First-principles data

Within r²SCAN, the (116) face of chalcopyrite BeGeP2 is found to have a surface energy γ of 1.23 J m-2.
Within r²SCAN, the (110) face of Ga5Fe (I4/mcm, no. 140) is found to have an E_vac − E_F of 4.42 eV.
CuPt4Ni (P3m1, no. 156) was studied in r²SCAN, where its average volume per atom equals 14.1 Å³/atom.
calcium orthostannate (Pbam, no. 55) was studied in r²SCAN, where its density ρ equals 4.79 g cm⁻³, its energy relative to competing phases equals -26 meV/atom and its cohesive energy (E_coh) equals 5.42 eV atom⁻¹.
lead manganite (R-3, no. 148) was studied in r²SCAN, where its E_f equals -1.77 eV atom⁻¹.
Within r²SCAN, the (001) surface of RaBa12O6(O2)7 (I4/mmm) is found to have an ionization energy (IE) calculated with a semilocal XC functional of 2.54 eV and a semilocal electron affinity χ = E_vac − E_C of 0.58 eV.
Within HSEsol, Ta2ZrO7 (C2/c, no. 15) is found to have an average volume per atom of 12.0 Å³/atom.
Within r2SCAN+D4, CuAl2O4H (Pmn21, no. 31) is found to have a G-modulus of 79 GPa and a Young's modulus (Y) of 204 GPa.
Ir6Y7 (R-3m, no. 166) was studied in r²SCAN, where its G-modulus equals 51 GPa and its Young's modulus (Y) equals 135 GPa.
Within HSEsol, Sn7In32TeS32 (R3, no. 146) is found to have a calculated band gap E_g of 0.69 eV.
GaInAsP (R3m, no. 160) was studied in r²SCAN, where its magnetic moment equals 0.00 μB/atom.
SnTiMg5Sr2K2Sb6TeO30 (P3, no. 143) was studied in r²SCAN, where its average volume per atom equals 13.1 Å³/atom.
Within PBEsol, ZnAg15SiP15N32 (I-4, no. 82) is found to have an average volume per atom of 10.9 Å³/atom.
Within r²SCAN, Cu3Th3Sb4 (I-43d, no. 220) is found to have a bulk elastic modulus of 97 GPa.
Ga7Pt2Ru4 (I4/mmm, no. 139) was studied in r²SCAN, where its bulk elastic modulus equals 204 GPa.
The (11-23) face of MoNbTiN3 (R3c, no. 161) was studied in r²SCAN, where its surface energy γ equals 2.47 J m-2.